DFT results

SnWO5 (Pm)
functional: DFT-PBEsol
remark: doubtful: the gap is so narrow that the bands may be inverted
average electron effective mass: 0.43 m₀

SrMnF4 (I4/mcm)
functional: DFT-PBE
average electron effective mass: 1.13 m₀

BST 50/50 (P4/mmm)
functional: revPBE
average electron effective mass: 0.57 m₀

Al2TeSe (R3m)
functional: r²SCAN+rVV10
average electron effective mass: 0.41 m₀

Ga2S2Te (I41md), +3.6% biaxial strain in (001), no Poisson relaxation
functional: DFT (LDA)
average electron effective mass: 0.20 m₀

Ca2TiZrO6 (P4/mcc)
functional: DFT-PBEsol
remark: doubtful
average electron effective mass: 1.07 m₀

GaScAlInN4 (Cm)
functional: DFT-PBE
remark: doubtful
average electron effective mass: 0.21 m₀

KYSn2O6 (Fm-3m)
functional: AM05
average electron effective mass: 0.21 m₀

InAlN2 (P3m1), biaxial ε∥ = +1%, (0001) plane
functional: DFT-PBEsol
average electron effective mass: 0.14 m₀

In4GaScN6 (Cm), lattice fixed to that of In4GaAlN6
functional: optB88-vdW
average electron effective mass: 0.17 m₀

rhombohedral Al4C3 (R-3m), +3% biaxial strain in the (0001) plane
functional: DFT (r2SCAN)
remark: doubtful
average electron effective mass: 0.33 m₀

YScGa2N4 (Cm), lattice fixed to that of YScAl2N4
functional: DFT (LDA)
average electron effective mass: 0.37 m₀

willemite-II trisilicon tetranitride, +2.4% [001] uniaxial strain, lateral dimensions fixed
functional: DFT-PBE
remark: doubtful: the k-points may have missed a band edge, or a crossing of bands
average electron effective mass: 0.77 m₀
experiment: Si3N4 (amorphous): electron mass = 0.5 m_e (film, approximate value)

ferroelectric sodium nitrite, uniaxial [010] strain of +1%
functional: SCAN
average electron effective mass: 3.03 m₀

WMoS2Te2, two-dimensional crystal, strained +2% along both in-plane axes
functional: vdW-DF-cx
average electron effective mass: 0.41 m₀

aurous chloride, two-dimensional crystal, lattice fixed to that of AuBr
functional: revPBE+D3(BJ)
average electron effective mass: 4.79 m₀